monoclinic Na₂O₃Te(0 0 1) surface [P2₁/c], terminated by O (out of NaO₂) over Te (out of TeO), O (out of TeO), NaO (out of NaO₂), Na, Na, NaO₂, TeO, TeO, NaO₂ and Na; r²SCAN; displacement of surface oxygen atoms away from the middle of the slab: -0.25 Å
rhombohedral Al₆La₂PtSi₄(0001) surface [R3̄m], terminated by Al over Si; r²SCAN; displacement of surface aluminum atoms away from the middle of the slab: -0.18 Å
MnIr2Te6 [C2/m], (001) surface, ending in half a plane of Mn over Te; r²SCAN; displacement of surface manganese atoms away from the middle of the slab: -2.40 Å
orthorhombic Al₆Re(1 1 0) surface [Cmcm], terminated by Al over 2 Al; r²SCAN; displacement of surface aluminum atoms away from the middle of the slab: -0.35 Å
orthorhombic BiLa₃O₇(1 1 0) surface [Cmcm], terminated by half a plane of La₂Bi₂ over 3 O; r²SCAN; displacement of surface lanthanum atoms away from the middle of the slab: -0.25 Å; displacement of surface bismuth atoms away from the middle of the slab: 0.10 Å
cubic Mg₂Si(1 1 0) surface, terminated by half a plane of Mg₂Si over Mg₂Si; r²SCAN; displacement of surface magnesium atoms away from the middle of the slab: -0.12 Å; displacement of surface silicon atoms away from the middle of the slab: 0.02 Å
orthorhombic Th₃Tl₅(1 1 0) surface [Cmcm], terminated by half a plane of Tl over Th; r²SCAN; displacement of surface thallium atoms away from the middle of the slab: -0.27 Å
Rb4CuSi2O7 [P-1], (10-1) surface, ending in Rb over Rb and 2 O; r²SCAN; displacement of surface rubidium atoms away from the middle of the slab: -0.19 Å
tetragonal MnRh₂Zr(0 0 1) surface [P4/mmm], terminated by half a plane of ZrMn over 2 Rh; r²SCAN; displacement of surface zirconium atoms away from the middle of the slab: -0.19 Å; displacement of surface manganese atoms away from the middle of the slab: -0.35 Å
trigonal MgO₉Sr₃Ta₂(0001) surface [P3̄m1], terminated by half a plane of Mg over SrO₃; r²SCAN; displacement of surface magnesium atoms away from the middle of the slab: -0.46 Å
Sb2S3 [P21/m], (21-1) surface, ending in Sb2S3 over Sb2S3; r2SCAN+rVV10; displacement of surface antimony atoms away from the middle of the slab: -0.07 Å
monoclinic AsK₃S₁₁Ta₂(0 1 0) surface [Cc], terminated by half a plane of K over S, half a plane of K and S; r²SCAN; displacement of surface potassium atoms away from the middle of the slab: -0.54 Å
Sr6Si2O [P21/c], (001) surface, ending in half a plane of O over 2 Sr; r²SCAN; displacement of surface oxygen atoms away from the middle of the slab: -0.42 Å
cubic BiIrSe(1 0 0) surface [P2₁3], terminated by BiSe over Ir; r²SCAN; displacement of surface selenium atoms away from the middle of the slab: -0.10 Å; displacement of surface bismuth atoms away from the middle of the slab: 0.04 Å
Ca6Sn2Ge [P-62m], (10-10) surface, ending in Ca over Sn; r²SCAN; displacement of surface calcium atoms away from the middle of the slab: -0.09 Å
FeSbS [P21/c], (010) surface, ending in SbS over Fe; r²SCAN; displacement of surface antimony atoms away from the middle of the slab: 0.13 Å; displacement of surface sulfur atoms away from the middle of the slab: -0.01 Å
rhombohedral La₆O₁₂Ta(213̄1) surface [R3̄], terminated by O over O and 2 O; r²SCAN; displacement of surface oxygen atoms away from the middle of the slab: -0.36 Å
L10 PtZn(1 0 1) surface, terminated by PtZn over PtZn; r²SCAN; displacement of surface zinc atoms away from the middle of the slab: 0.08 Å; displacement of surface platinum atoms away from the middle of the slab: -0.10 Å
orthorhombic GaPdYb(0 0 1) surface [Pnma], terminated by Ga over Pd; r²SCAN; displacement of surface gallium atoms away from the middle of the slab: -0.14 Å
HfTaCr4 [F-43m], (110) surface, ending in half a plane of Cr over HfTaCr2; r²SCAN; displacement of surface chromium atoms away from the middle of the slab: -0.28 Å
TlGaI4 [P21/c], (010) surface, ending in I (out of GaI) over I, I, Ga (out of GaI), I, Tl, Tl, I, GaI, I, I, I, I, GaI and I; r2SCAN+rVV10; displacement of surface iodine atoms away from the middle of the slab: -0.08 Å
Sc3Mg4Al [Immm], (013) surface, ending in half a plane of Al over Mg; r²SCAN; displacement of surface aluminum atoms away from the middle of the slab: -0.43 Å
monoclinic CaN(3 1 1̄) surface [C2/m], terminated by Ca over CaN₂; r²SCAN; displacement of surface calcium atoms away from the middle of the slab: 0.13 Å
CaIrO4 [P21], (001) surface, ending in Ca over 2 O; r²SCAN; displacement of surface calcium atoms away from the middle of the slab: -0.32 Å
tetragonal Au₂Sn₂Sr(1 1 2) surface [P4/nmm], terminated by AuSn over Sr₂Au₂Sn₂; r²SCAN; displacement of surface gold atoms away from the middle of the slab: -0.57 Å; displacement of surface tin atoms away from the middle of the slab: 0.41 Å
orthorhombic Al₂Cr(0 0 1) surface [Pnma], terminated by Al over Cr; r²SCAN; displacement of surface aluminum atoms away from the middle of the slab: 0.00 Å
monoclinic CoMn₄O₈(0 0 1) surface [C2/m], terminated by half a plane of Mn over 4 O; r²SCAN; displacement of surface manganese atoms away from the middle of the slab: -0.17 Å
C12H16CaK2N12O16 [C2/m], (11-1) surface, ending in H over O; r2SCAN+rVV10; displacement of surface hydrogen atoms away from the middle of the slab: -0.04 Å
tetragonal CaMnSn(1 0 0) surface [P4/nmm], terminated by half a plane of CaMnSn over CaMnSn; r²SCAN; displacement of surface calcium atoms away from the middle of the slab: -0.06 Å; displacement of surface manganese atoms away from the middle of the slab: -0.40 Å; displacement of surface tin atoms away from the middle of the slab: 0.20 Å
cubic LaO₃Ti(2 1 1) surface [Pm3̄m], terminated by half a plane of O over LaTiO; r²SCAN; displacement of surface oxygen atoms away from the middle of the slab: 0.33 Å
orthorhombic CdK₂Pb(1 1 0) surface [Cmcm], terminated by K over Pb; r²SCAN; displacement of surface potassium atoms away from the middle of the slab: -0.32 Å
laurionite (ClHOPb), (0 0 1) surface plane, terminated by Cl over H; r²SCAN; displacement of surface chlorine atoms away from the middle of the slab: -0.21 Å